Calculated properties

compound & symmetry & system & method & remark & result \\
\hline
Ta-Nb-Pd compound Ta5Nb4Pd & P4/mmm & - & SevenNet-0 (machine-learned potential) & without LO-TO splitting & top zone-centre optical mode 158 cm^-1 \\
Ta-Nb compound TaNb2 & - & (001)-cut slab, about 10 Å thick, with Hf for the outermost Nb & HSE06 & doubtful & D(E) averaged from about 0.2 eV below to about 0.2 eV above E_F 1.053 states/eV per atom \\
Ru-Cu-Al compound RuCuAl4 & - & (100)-cut slab, about 12 Å thick, with In for the outermost Al & PBEsol & doubtful & D(E) averaged from about 0.2 eV below to about 0.2 eV above E_F 0.435 states/eV per atom \\
cobalt vanadium oxide CoVO4 & C2/m & (100)-oriented surface, 16.6 Å film & HSE06 & - & calculated direct gap E_g,dir 2.974 eV \\
scheelite-type ScVO4 & I41/a & substitutional Lu impurity at the vanadium site, 1 in 8 & r2SCAN+D3(BJ)-ATM & - & cell spin magnetic moment 2 Bohr magnetons; largest local spin magnetic moment μ_spin 0.308 Bohr magnetons \\
lanthanum iridium cobalt silicide LaIrCoSi2 & I-4m2 & neutral Co vacancy, 25-atom cell, from the pure elements & PBEsol & - & formation energy E_f 1.85 eV \\
Ru6IrAg & P4/mmm & neutral Ir vacancy, 32-atom cell, from the pure elements & r2SCAN & - & formation energy E_f 3.73 eV \\
Mg-Au-Ag-Hg compound Mg2Au3Ag3Hg & Cm & - & PBEsol & - & density 12.40 g/cm³; average nearest-neighbour interatomic distance 2.828 Å; length of lattice vector a 9.420 Å; b lattice parameter 4.029 Å; lattice constant c 8.812 Å; angle between the a and c axes of the conventional cell 111.2 deg \\